DFT results

The etch step (*Si)2(*SiCl)GeCl → the surface without it + GeCl2(g) (GeCl2 leaving, with its neighbour's Cl) on Cl-terminated Si$_{0.5}$Ge$_{0.5}$(100)-(2×1) surface with one Cl per dimer atom (initial bond lengths at one Ge site: Ge–Cl 2.16 Å, Ge–Si 2.40, 2.41, 2.46 Å, cell area 1.22 nm²) was studied in r2SCAN+rVV10 (remark: not checked against measurements; one random arrangement of the alloy), where its reaction energy to separated products at the most favorable site found equals 5.08 eV.